Calculated properties

ωB97X-D3(BJ) gives gaseous Sn(NH2)3⁻ (singlet, anion of: triamidotin) a Sn-N distance (center to ligand) of 2.129 Å, a smallest N-Sn-N angle of 92 degrees and a largest N-Sn-N angle of 93 degrees. ωB97X-D3(BJ) gives gaseous Sn(NH2)4 (name: tetraamidotin) a Sn-N distance (center to ligand) of 2.012 Å, a smallest N-Sn-N angle of 103 degrees and a largest N-Sn-N angle of 124 degrees. B3LYP-D4/C-PCM gives the first transition state in the aqueous cleavage of the Sn-N bond of Sn(OH)3-NHSn(OH)3 (a cluster model of the oxidised surface of a nitride of Sn) by HF with H3O⁺ (3 further explicit waters, etchant at 1 mol/L, its parts already together, a path on which the metal first binds the new group; at this point: Sn-F forms) a Sn-N distance (bond to the leaving group) of 2.109 Å, a magnitude of the imaginary frequency of 101 cm-1, a Sn-F distance (forming bond) of 2.726 Å and an angle between the forming bond and the bond to the leaving group of 73 degrees. PBE0-D3(BJ) predicts that gaseous Sn(NMe2)(OH)3 has a Sn-N distance (centre to ligand) of 1.993 Å, a Sn-O distance (centre to ligand) of 1.957 Å, an intrinsic atomic orbital charge on the central Sn of 1.78 e and a Bader charge on the central Sn of 2.39 e. B3LYP-D4/C-PCM predicts that the intermediate in the aqueous cleavage of the Sn-N bond of Sn(OH)3-NHSn(OH)3 (a cluster model of the oxidised surface of a nitride of Sn) by HF (3 further explicit waters, etchant at 1 mol/L, a path on which the metal first binds the new group; at this point: with the bond whole and a new group other than water on the metal) has a Sn-N distance (bond to the leaving group) of 2.230 Å, a Sn-F distance (new bond) of 2.017 Å and an angle between the new bond and the bond to the leaving group of 89 degrees. ωB97X-D3(BJ) predicts that gaseous Sn(hmds)2 (name: bis(bis(trimethylsilyl)amido)tin) has a Sn-N distance (center to ligand) of 2.068 Å and a N-Sn-N angle of 103 degrees. ωB97X-D3(BJ) gives gaseous Sn(NH2)2 (name: diamidotin) a Sn-N distance (center to ligand) of 2.015 Å and a N-Sn-N angle of 94 degrees.